r²SCAN gives LiNpO2(AsO4) [P-1] a modulus of the Np atomic spin moment with SO coupling of 0.73 Bohr magnetons and a total spin magnetic moment with spin-orbit coupling of 0.93 μB per formula unit.